[r²SCAN] Si0.5Ge0.5(100)-(2×1) with one H on each dimer atom, then H replaced by Cl at 1.6 per nm², recoil ejection of Cl from the surface, 1.22 nm² slab at 0 K, outermost Cl launched along the outward normal, 1 bond to substrate Si: chlorine–silicon bond length to the surface before the kick = 2.08 Å, Bader partial charge on the recoil chlorine atom before it is kicked = -0.76 e